Crystal, Symmetry, Case, Method, Surface energy [J/m2]
TlAuP2, R3m, "(11-20) surface, 8.1 Å film", PBEsol, 0.44